Calculated properties

Within DFT (PBEsol), Ti$_2$TaBa$_3$O$_9$ [Cmmm, #65] (-0.5% uniaxial strain along [001]) is found to have a total energy per atom referenced to zero strain of 0.295 meV per atom and an applied uniaxial stress (σ > 0 for tension) of -1.459 GPa.

Within SevenNet-l3i5+D3(BJ) (machine-learned potential), NbTaScLuO$_8$ [P2, #3] (+3% biaxial strain in the (010) plane) is found to have a total energy per atom referenced to zero strain of 19.93 meV per atom and a mean in-plane stress σ$_∥$ (positive = tensile) of 8.666 GPa.

Within PET-OMat-S (machine-learned potential), Mn3CoSi4 [R3] (-3% uniaxial strain along [0001], other dimensions held) is found to have a total energy per atom referenced to zero strain of 12.38 meV per atom and an applied uniaxial stress (σ > 0 for tension) of -12.24 GPa.

ordered Sn0.5Ge0.5TiO4 [Pmmm, No. 47] (+1.6% uniaxial strain along [001], other dimensions held) was studied in rigid-ion Morse (force field), where its total energy per atom referenced to zero strain equals 3.659 meV per atom and its applied uniaxial stress (σ > 0 for tension) equals 6.767 GPa.